We ran RPBE on NH3 on an otherwise clean Mo(110) surface (molecular adsorbate, areal density 0.89 nm⁻²) (remark: the same calculation in r2SCAN+rVV10 missed its lab check) and found that its adsorption energy, defined as E(adsorbate/surface) − E(surface) − E(free adsorbate) is -0.68 eV.
When P bound to the Cu vacancy in CuAl2 (copper dialuminide) (I4/mcm) (P with 2 Cu and 8 Al neighbors, incl. Cu vacancy formation, μ_P from PH3 with H2 as product, μ_Cu from pure Cu) is calculated with RPBE on rescaled r2SCAN geometries (remark: not checked against measurements), the heat of solution without zero-point correction is 0.91 eV and the zero-point-corrected dissolution energy (zero-point term from r²SCAN) is 0.72 eV.
We ran ωB97X-D3(BJ) on the transition state of the gas-phase silylation RuCp2 + SiH4 → Ru(SiH3)Cp + CpH (step 2 of 2 along the singlet reaction coordinate) and found that its absolute value of the imaginary frequency is 770 cm^-1, its d(Ru–H) of the additional bond between the reactants is 1.64 Å, its MBO of the extra Ru–H bond between the two reactants is 0.51 and its overall charge on the first reactant's atoms by Hirshfeld (stockholder) partitioning is 0.21 e.
We ran DLPNO-CCSD(T)/CBS//B3LYP-D4 plus ωB97M-V/SMD solvation on Si–F bond scission by OH⁻(aq) in the Si(SiH3)3–F cluster representing a halogen-etched Si surface (no further explicit waters, etchant at 1 mol/L, associative path) (remark: this method missed its lab check; the change with temperature is unreliable; with so few waters the separated reactants lie too high, so the etchant seems too reactive) and found that its log10 of the pseudo-first-order Eyring rate constant per bond in s⁻¹ at 80 °C and 1 mol/L etchant is 8.0.
We ran r2SCAN+rVV10 on the (0001) face of β-Si3N4 (6.0 NH2 + 6.0 NH per nm²) after adsorption of 4.0 HCl per nm² (lateral cell area of 1.50 nm²) and found that its mean Bader charge (added Cl held by hydrogen bonds alone) is -0.75 e.
When hydrogen in an interstitial position in face-centered cubic aluminium (in the lowest-energy configuration along its migration path) is calculated with RPBE (remark: a rival form or path lies close; the same calculation in PBEsol missed its lab check), the triply degenerate eigenvalue of the elastic dipole tensor (> 0 for dilatation of the crystal) is 2.1 eV.
When a W atom (in Cl4W; bonded to 4 Cl, and to Si and 2 Ni of the surface) of reacted WCl6 (split into Cl4W (on Ni and Si) and 2 × Cl (on Si)) on bare NiSi(010), in the setting Pnma, whose b is the shortest axis (coverage 0.89 per nm²) is calculated with r2SCAN ΔSCF on r2SCAN+rVV10 geometries (remark: not checked against measurements; the thin slab distorts; the surface is metastable, as it has a lower form; other products may be lower; less sure for a transition metal in a compound), the work-function-corrected W 4f7/2 binding energy shift vs. W with 6 bonded Cl neighbours in WCl6 vapour (Φ of the adsorbate-free surface added) is -6.17 eV, the initial-state contribution to ΔCEBE(W 4f7/2) w.r.t. W bonded to 6 Cl in an isolated WCl6 molecule, with the work function φ of the adsorbate-free slab added is -2.96 eV and the screening contribution to the W 4f7/2 binding energy shift with respect to W bound to 6 Cl in gaseous WCl6, with the work function of the adsorbate-free surface added is -3.21 eV.
When the gas-phase reaction OCHNCO → HCO + NCO is calculated with a collision-limit estimate on CCSD(T)//PBE0-D3(BJ) with Lindemann falloff (remark: not checked against measurements), the log10 of the upper limit to the rate constant in s⁻¹ at 300 °C in 100 Pa of N2 is -18.8.
When a silicon-site vacancy paired with fluorine in an interstitial position in zinc-blende Si0.5Ge0.5 (F-43m) (ordered alloy, total magnetic moment 2 μB for q = -1 and 1 μB for q = -2) is calculated with DFT-HSE06 (remark: the same atoms are lower as another defect; the spin is unsure), the generalised configuration coordinate offset ΔQ between the -1 and -2 charge states is 2.72 amu^½ Å and the ΔR_max between charge states -1 and -2 is 0.30 Å.
When a vacuum-separated Hf0.5Zr0.5O2 (110) slab containing 8 cation planes and constructed from the non-centrosymmetric orthorhombic structure (space group Pca2_1) (polar axis along c, alternating Hf and Zr planes, 1 HF adsorbed per 37 Å² surface cell on each side) is calculated with r2SCAN+rVV10 (remark: not checked against measurements; sensitive to the arrangement of H; the k-mesh can miss a band edge), the mean ionization potential (IP) of the top and bottom surfaces is 7.46 eV, the electron affinity averaged over both surfaces is 2.97 eV and the calculated bandgap energy (counting any surface states) is 4.5 eV.
When a phosphorus substitutional on hafnium in o-hafnium dioxide (Pca2_1) is calculated with DFT-HSE06, the P–O nearest-neighbour bond length for charge +1 is 1.54 Å, the off-center displacement of P (charge state +1) is 0.76 Å, the P–O nearest-neighbour bond length for charge -1 is 1.64 Å and the off-center displacement of P (charge state -1) is 0.58 Å.
We ran transition-state theory with Eckart tunneling on ωB97M-V//ωB97X-D3(BJ) on the gas-phase reaction Si(CH3)3(NHSi(CH3)3) + Si(NH2)4 → Si(CH3)3(NHSi(NH2)3) + Si(CH3)3(NH2) (second reactant: a molecular model of an amino group; surface modeled: silicon nitride) (remark: not checked against measurements) and found that its log10 of the reaction efficiency k/k_coll at 100 °C in the high-pressure limit is -29.5, its log10 of the reaction efficiency k/k_coll at 200 °C in the high-pressure limit is -24.8, its log10 of the reaction efficiency k/k_coll at 300 °C in the high-pressure limit is -21.7 and its log10 of the reaction efficiency k/k_coll at 400 °C in the high-pressure limit is -19.6.
We ran DFT-PBEsol on layer-ordered wurtzite ZnO with Mg on 50% of cation sites, all in every second (0001) cation layer (σ = 0, Zn24Mg24O48 cell, uniform +P → layered hexagonal → −P switching) and found that its switched charge density along c divided by two (P_s) is 79.3 μC/cm2.
We ran PBE0-D3(BJ) on the gas-phase reaction AlH2(OMe) → AlH3 + HCHO and found that its imaginary frequency of the transition state (absolute value) is 357 cm^-1, its R_TS(C-H) for bond breaking is 2.299 Å, its R_TS(Al-O) for bond breaking is 2.018 Å and its internuclear distance of the partially formed Al-H bond in the activated complex is 1.637 Å.
When interstitial H (charge +1; 1.7 Å into the amorphous HfO2 from the interface; nearest its centre are H at 0.0 Å, O at 1.0 Å and O at 1.7 Å) in a stack of amorphous HfO2 on amorphous InGaZnO4 is calculated with PBEsol on HSE06 geometries (remark: atoms' shifts narrowly missed their lab check; one small model of the interface), the defect-induced Hf 4f BE shift in the initial-state approximation (one atom, 3.0 Å from the defect center) is 0.34 eV, the defect-induced O 1s core-level binding energy shift (initial-state approximation, single atom at 3.0 Å from the defect centre, lower-valued of 2 groups there) is -0.06 eV, the defect-induced O 1s core-level binding energy shift (initial-state approximation, single atom at 3.0 Å from the defect centre, higher-valued of 2 groups there) is 0.10 eV, the defect-induced Hf 4f BE shift in the initial-state approximation (one atom, 3.3 Å from the defect center) is -0.02 eV, the defect-induced In 3d BE shift in the initial-state approximation (one atom, 3.3 Å from the defect center) is 0.18 eV and the defect-induced O 1s BE shift in the initial-state approximation (one atom, 3.3 Å from the defect center) is 0.13 eV.
We ran r2SCAN+rVV10 on one Re atom on free-standing graphene with a trivacancy (adatom at its adsorption site, supercell with 69 sheet atoms) and found that its work function on the side with the atom is 4.44 eV.
When the reaction [CHO2]* + MoO2Cl2 → Cl* + [CHO2]MoO2Cl* at a full inhibitor layer of HCOOH (bound by HCOOH + OH* → CHO2* + H2O; 4.5 per nm²) on amorphous Al2O3 with 7.2 OH per nm² (1.11 nm² cell, gas at 10 Pa) is calculated with transition-state theory on r2SCAN+rVV10 (remark: not checked against measurements; an unconfirmed saddle; one patch of a glass that a learned potential made; the slab has a lower form; with estimated vibrations), the log10(A / s⁻¹) for the reaction from the adsorbed state at 400 °C is 13.1 and the log10 of the first-order rate constant for reaction of the adsorbed species, in s⁻¹, at 400 °C is 2.1.
We ran scalar-relativistic LDA on an isolated neutral Nb–Cd atom pair (lowest-energy state found, separate α and β spatial orbitals) (remark: unlike r2SCAN's) and found that its number of spin-up minus spin-down electrons with the atoms 0.3 Å apart is 3, its number of spin-up minus spin-down electrons with the atoms 0.35 Å apart is 3 and its number of spin-up minus spin-down electrons with the atoms 0.8 Å apart is 3.
We ran ωB97X-D3(BJ) on the reaction of In(CH3)3 with SiH4 to form In(SiH3)(CH3)2 and CH4 in the gas phase and found that its length of the reacting In–C bond in the first reactant is 2.15 Å, its first-reactant Mayer bond order for the In–C bond that undergoes reaction is 1.03, its Hirshfeld partial charge on the In atom of the first reactant is 0.60 e, its bond distance d(H–Si) (reactant 2, reacting bond) is 1.48 Å and its Mayer bond index for the H-Si bond that reacts in the second reactant is 0.96.
When gaseous ZrCl(OMe) (name: chloro(methoxo)zirconium) is calculated with ωB97M-V//ωB97X-D3(BJ) (remark: a ground state's spin is unsure; not a one-electron transition, so may not be a spectrum's first strong band), the Zr 4d character of the orbital vacated on vertical ionization is 88 %, the portion of the vertically ionised orbital falling outside the shells occupied in the free atoms is 6 % and the root-mean-square (RMS) radius of the orbital from which the electron is removed in vertical ionization is 1.4 Å.
We ran DFT-r2SCAN on Al in place of Si at the B20 CoSi(001) ∥ O-terminated α-quartz SiO2(0001) coincidence interface (area per solute 1.54 nm², supercell with 8:7 surface cells, rotation angle 0°, in-plane strains in SiO2 of 2.9% and 1.8%) (remark: not checked against measurements; an idealized interface, with no sites tried inside the SiO2; the partner has distorted; the host has moments that may be an artifact; the interface was relaxed in a higher electronic state) and found that its segregation energy at the most stable site, relative to a substitutional site in bulk CoSi (negative = favorable segregation) is -1.03 eV.
When an oxygen substitutional on nitrogen paired with a boron-site vacancy in zinc-blende boron nitride (minimum-energy configuration at every charge state) is calculated with DD-r2SCAN (remark: not checked against measurements), the relaxation volume ΔV_rel of the 0 charge state is 0.6 Å3, the slope of the defect formation energy versus biaxial strain in the (001) plane (tensile positive) for charge state 0 is -22 meV/%, the strain derivative of the defect formation energy for uniaxial stress along [110] (tensile strain positive), charge state 0, minimum over defect orientations is -41 meV/% and the strain sensitivity of the defect formation energy under [110] uniaxial tensile stress, signed maximum over orientations (q = 0) is 19 meV/%.
When an O vacancy (charge +1; the missing O was bonded to 1 In, 1 Ga and 1 Zn; nearest metals Ga at 1.7 Å, Zn at 1.9 Å, In at 2.3 Å, Ga at 2.8 Å and Ga at 3.3 Å) in reduced-density amorphous InGaZnO4 (ρ = 5.53 g cm⁻³) is calculated with HSE06 on r2SCAN geometries (remark: not checked against measurements; a learned potential made the glass; this form is never the stable one in HSE06), the second-moment width √M_2 of the full In, Ga and H ESR hyperfine envelope is 68.2 mT, the overall ESR hyperfine broadening from In, Ga and H nuclei (standard deviation σ, single dominant nucleus excluded) is 18.5 mT and the participation ratio P of the spin distribution (~170-atom cell, whole cell = 1) is 0.042.
When the gas-phase ion-pair formation e⁻ + YCl3(NH3) → YCl2(NH3)⁺ + Cl⁻ + e⁻ is calculated with ωB97M-V//ωB97X-D3(BJ) (remark: not checked against measurements), the thermochemical threshold at 0 K is 7.69 eV.
We ran r2SCAN+rVV10 on an Cd adatom on free-standing bicrystalline graphene with a pentagon-heptagon tilt boundary, θ = 21.8° (remark: this method missed its lab check) and found that its −ΔE_ads at the most stable site, relative to the free atom is 0.18 eV, its transition-state energy for penetration relative to the free atom is 9.52 eV, its energy at the most stable site relative to bulk Cd is 1.15 eV, its transition-state energy for passing through the sheet, relative to bulk Cd is 10.85 eV, its energy at the most stable site relative to an adatom on the pristine sheet is 0.00 eV and its saddle-point energy for permeation through the sheet, relative to an adatom on the pristine sheet is 9.70 eV.
When one Cs atom on free-standing monolayer h-BN with a 21.8° tilt boundary of pentagons and heptagons, with B-B bonds is calculated with r2SCAN+rVV10 (remark: this method missed its lab check), the −ΔE_ads at the most stable site, relative to the free atom is 0.81 eV, the transition-state energy for penetration relative to the free atom is 9.07 eV, the energy at the most stable site relative to bulk Cs is -0.03 eV, the transition-state energy for passing through the sheet, relative to bulk Cs is 9.85 eV, the energy at the most stable site relative to an adatom on the pristine sheet is -0.53 eV and the saddle-point energy for permeation through the sheet, relative to an adatom on the pristine sheet is 9.35 eV.
We ran DFT-PBEsol on Al-substituted polar orthorhombic Hf0.5Zr0.5O2 with Al on 6.25% of cation sites and 1.56% of the O sites vacant to compensate it ((111) film, +1% biaxial strain, Hf15Zr15Al2O63 SQS cell, homogeneous polarization switching with polar and spacer layers interchanged) (remark: not checked against measurements; another path to the same state is lower) and found that its polarization reversal barrier is 61.2 meV per formula unit.
When an O atom (bonded to 1 In and 2 Ga; 2.80 Å from the defect) at an O vacancy holding two H (charge +2; as one H on metal and a hydroxyl; the missing O was bonded to 2 In, 1 Ga and 1 Zn; nearest metals Ga at 1.8 Å, In at 2.2 Å, Zn at 2.5 Å, In at 2.5 Å and In at 3.6 Å) in In-Ga-Zn oxide (amorphous, 2:3:1 metal atomic ratio) is calculated with DFT-r2SCAN (remark: such values missed their lab check; a learned potential made the glass), the electric quadrupole coupling constant C_Q of the O-17 nucleus is 4.91 MHz and the quadrupolar asymmetry parameter η_Q is 0.40.
When thermal ALD of Al3Sc on Al/Sc-terminated Al3Sc(111) from Sc(N(CH3)2)3, then AlCl3, then H2 (doses: 10 Pa for 2 s then 100 Pa for 10 s then 100 Pa for 10 s, with 5 s purges) is calculated with a mean-field microkinetic model on rev-vdW-DF2 (worse than guessing on published processes) (remark: this model missed its lab check; growth from the precursor alone may be false; the model has no sink for the precursor's carbon, so any that stays limits growth; saturation is unsure, as dense layers rebuild the surface; etching, with solid C favoured; that may be false, as this functional puts deposition too far uphill; the amount may depend on the film's assumed reach), the net Al GPC at 400 °C is -11 atoms/nm² and the net Sc GPC at 400 °C is -3.8 atoms/nm².
We ran DFT-HSE06 on a zinc substitutional on barium in tetragonal barium titanium oxide (P4mm) (each chemical potential set to the energy per atom of the pure element) (remark: the perfect host is probably unstable at 0 K; not checked against measurements) and found that its defect formation energy at mid-gap is 4.69 eV, its energetically most favorable charge state, Fermi level halfway between VBM and CBM is 0.00 e, its formation energy (charge +4, Fermi level at VBM) is 2.72 eV, its formation energy (charge +3, Fermi level at VBM) is 2.92 eV, its formation energy (charge +2, Fermi level at VBM) is 3.50 eV and its formation energy (charge 0, Fermi level at VBM) is 4.69 eV.
When an O atom (bonded to 1 Ga and 3 Zn at 1.87 to 2.16 Å) in In-Ga-Zn oxide (amorphous, 1:1:4 metal atomic ratio) (defect-free, melt-quenched sample 3) is calculated with LAK on r2SCAN geometries (remark: such values missed their lab check; a learned potential made the glass; the sign means little, as η is near 1), the electric quadrupole coupling constant C_Q of the O-17 nucleus is -2.37 MHz.
When the oxygen self-interstitial in baddeleyite (zirconium oxide) (minimum-energy configuration at every charge state) is calculated with DD-r2SCAN (remark: not checked against measurements), the trap level E_t − E_v (0/2+) is 1.26 eV, the pressure coefficient of the energy separation from the VBM up to the (+2/0) level is 1 meV/GPa and the d[E_C − ε(+2/0)]/dP is 1 meV/GPa.